Simulation summary

formula & space group & system & functional & remark & result \\
\hline
MgScAu4Al2 & R-3m & neutral Au vacancy (next to 4 Al, 6 Au, 3 Mg and 1 Sc), 32-atom cell, from the pure elements & HSE & doubtful: it includes the strain energy of another functional's geometry & defect formation enthalpy ΔH$_f$ 0.9 eV \\
Fe5Ga & C2/m & (100) surface, 3.4 Å film & r2SCAN+SOC & - & DOS near E$_F$ (about ±0.2 eV) 0.660 states/eV per atom; largest local spin magnetic moment μ$_{spin}$ 3.037 μB; maximum absolute local orbital moment 0.047 μB \\
B8 aluminum arsenide & - & - & BEEF-vdW & doubtful & DOS near E$_F$ (about ±0.4 eV) 0.215 states/eV per atom \\
ordered ScAs$_{0.5}$Sb$_{0.5}$ & P6$_3$/mmc & Sn substituting for Sb, substitution level 1/8 & r2SCAN+D3(BJ)+SOC & - & DOS near E$_F$ (about ±0.4 eV) 0.256 states/eV per atom \\
GaS2 & P-1 & - & HSE06+D3 & - & lattice parameter along the a axis 3.681 Å; b-axis length 5.250 Å; lattice constant c 7.513 Å; density 3.182 g/cc; avg. NN distance r$_{NN}$ 2.205 Å; mean interlayer d-spacing 5.091 Å \\
ordered AlP$_{0.4}$As$_{0.6}$(1 0 0) surface & C2 & 13.3-Å-thick slab & LDA & - & conduction band minimum below the vacuum level 4.6 eV \\
ZnMoN$_2$(11$\bar{2}$0) surface & P6$_3$/mmc & 4.3-Å-thick slab & MACE-MPA-0 (machine-learned potential) & - & surface energy per unit area 1.3 J/m2 \\
Ga2Al3As3Sb2 & I-4m2 & (100) surface, 4.2 Å film & GGA-PBEsol & - & conduction band minimum below the vacuum level 3.9 eV \\
Y$_9$ZrIn$_6$ & P$\bar{1}$ & dopants on nearby sites & r2SCAN+SOC & - & DOS near E$_F$ (about ±0.4 eV) 0.755 states/eV per atom \\
SrLa$_2$InN & P2/m & Ga substituting for In, substitution level 1/6 & GGA-PBEsol & - & substitution energy 0.4 eV \\
MnAu$_2$Ag(1 0 0) surface & I$\bar{4}$m2 & 6.0-Å-thick slab & HSE & - & theoretical energy gap 0.0 eV \\
Fe$_4$PdNi$_7$ & P$\bar{1}$ & neutral antisite Ni on the Fe sublattice (next to 3 Fe, 8 Ni and 1 Pd), 24 atoms/cell & HSE12s & - & DOS near E$_F$ (about ±0.4 eV) 0.245 states/eV per atom; spin polarisation in the vicinity of the Fermi level -17.42 %; net spin magnetic moment per cell 37.12 μB; largest local spin magnetic moment μ$_{spin}$ 3.429 μB \\
Mn$_2$CoSb(1 1 0) surface & F$\bar{4}$3m & 8.3-Å-thick slab & HSE & - & theoretical energy gap 0.0 eV \\
ordered Mg$_{0.5}$Hg$_{0.5}$S(0 1 0) surface & Pmc2$_1$ & 14.0-Å-thick slab & HSEsol & - & conduction band minimum below the vacuum level 4.5 eV \\
In5GaP5Sb & Pmm2 & neutral In vacancy (site 5 of 5), 24-atom cell & MS1 & doubtful: the moment doesn't fit the electron count, so bands are partly filled on this k-mesh & net spin magnetic moment per cell 1.697 μB; largest local spin magnetic moment μ$_{spin}$ 0.280 μB \\
HfTa$_5$C$_5$ & C2/m & neutral N interstitial, supercell size: 33 atoms, reference: pure elements & PET-OMat-S (machine-learned potential) & - & defect formation enthalpy ΔH$_f$ -1.5 eV \\
MoPt$_4$ & I4/mmm & Ag substituting for Pt (next to 12 Pt), x_Ag = 2.78% & HISS & - & DOS near E$_F$ (about ±0.4 eV) 0.636 states/eV per atom \\
CaS$_2$O$_6$ & - & Sc substituting for Ca in a sheet, substitution level 1/4 & GGA-PBEsol & - & net spin magnetic moment per cell 1 μB; largest local spin magnetic moment μ$_{spin}$ 0.592 μB \\
Mg$_5$Pt$_3$(1 0 1) surface & I4/mcm & 11.7-Å-thick slab & rMS-RPBEl & doubtful: it includes the strain energy of another functional's geometry & surface energy per unit area 1.1 J/m2 \\
Na$_3$GaI$_4$ & I4/mmm & - & HSE12 & - & theoretical minimum direct band gap 2.959 eV; hole effective mass (harmonic mean over directions) 0.340 m0 \\
TiWRh$_3$Co$_3$ & P$\bar{4}$m2 & - & TM & - & DOS near E$_F$ (about ±0.4 eV) 0.778 states/eV per atom \\
Cs2V5O13 & I4mm & neutral Ne interstitial, 40-atom cell & SOGGA11 & - & net spin magnetic moment per cell 2 μB; largest local spin magnetic moment μ$_{spin}$ 0.667 μB \\
La$_2$Ni$_3$ZnSi$_4$ & P$\bar{4}$m2 & neutral antisite Si on the Ni sublattice (4-fold site), 30 atoms/cell & GGA-PBEsol & - & DOS near E$_F$ (about ±0.4 eV) 0.349 states/eV per atom \\
CV$_2$ & P$\bar{3}$m1 & - & HSE & doubtful: the average over energy may be far from the value at the Fermi level itself, and can even change the other way & DOS near E$_F$ (about ±0.4 eV) 0.347 states/eV per atom \\